When an In atom (bonded to 6 O at 2.02 to 2.60 Å) in indium gallium oxide (amorphous, 3 In per 1 Ga) (defect-free quenched configuration #7) is calculated with r2SCAN with semicore states (remark: such values missed their lab check, which had only other elements; a learned potential made the glass), the ¹¹⁵In quadrupolar coupling constant C_Q is 369 MHz. We ran LAK on r2SCAN geometries on an In atom (bonded to 6 O at 2.14 to 2.19 Å) in amorphous form of In₂O₃ (defect-free quenched configuration #7) (remark: such values missed their lab check, which had only other elements; a learned potential made the glass) and found that its ¹¹⁵In quadrupolar coupling constant C_Q is 85 MHz. We ran r2SCAN on an In atom (bonded to 5 O; 2.86 Å from the defect) at an O vacancy holding two H (charge +2; as one H on metal and a hydroxyl; the missing O was bonded to 3 In; nearest metals In at 1.9 Å, In at 2.2 Å, In at 2.7 Å, In at 3.1 Å and In at 3.3 Å) in indium zinc oxide (amorphous, 5 In per 1 Zn) (remark: such values missed their lab check, which had only other elements; a learned potential made the glass) and found that its ¹¹⁵In quadrupolar coupling constant C_Q is -109 MHz and its electric field gradient asymmetry parameter is 0.79. When an In atom (bonded to 5 O at 2.08 to 2.19 Å) in amorphous phase of In-Ga-Zn-O with 10:1:1 cation stoichiometry (defect-free quenched configuration #5) is calculated with r2SCAN with semicore states (remark: such values missed their lab check, which had only other elements; a learned potential made the glass), the ¹¹⁵In quadrupolar coupling constant C_Q is 260 MHz. When an In atom (bonded to 6 O at 2.06 to 2.48 Å) in amorphous phase of In-Ga-Zn-O with 4:1:1 cation stoichiometry (defect-free quenched configuration #6) is calculated with LAK on r2SCAN geometries (remark: such values missed their lab check, which had only other elements; a learned potential made the glass; the sign means little, as η is near 1), the ¹¹⁵In quadrupolar coupling constant C_Q is -210 MHz. We ran HSE06 on r2SCAN geometries on an In atom (neighbours O at 2.01, 2.07, 2.13, 2.15 and 2.30 Å; nearest metal Ga at 3.03 Å; 2.38 Å from the defect) at an O vacancy (charge +2; the missing O was bonded to 3 In and 1 Ga; nearest metals In at 2.4 Å, In at 2.5 Å, Ga at 2.7 Å, In at 2.7 Å and Ga at 3.2 Å) in indium gallium oxide (amorphous, 1 In per 1 Ga) (remark: such values missed their lab check, which had only other elements; a learned potential made the glass; the structure isn't a minimum in HSE06) and found that its ¹¹⁵In quadrupolar coupling constant C_Q is -334 MHz and its electric field gradient asymmetry parameter is 0.86. We ran r2SCAN on an In atom (bonded to 5 O; to 6 O without the defect; 3.96 Å from the defect) at an O vacancy (charge +2; the missing O was bonded to 2 In and 1 Ga; nearest metals In at 2.2 Å, In at 2.2 Å, Ga at 2.9 Å, In at 3.1 Å and Ga at 3.2 Å) in amorphous In-Ga oxide (In:Ga = 2:1) (remark: such values missed their lab check, which had only other elements; a learned potential made the glass) and found that its ¹¹⁵In quadrupolar coupling constant C_Q is 249 MHz and its electric field gradient asymmetry parameter is 0.10. We ran LAK on r2SCAN geometries on an In atom (bonded to 5 O at 2.07 to 2.23 Å) (the lower in coupling of 2 such) in indium zinc oxide (amorphous, 2 In per 1 Zn) (defect-free quenched configuration #5) (remark: such values missed their lab check, which had only other elements; a learned potential made the glass) and found that its ¹¹⁵In quadrupolar coupling constant C_Q is -245 MHz.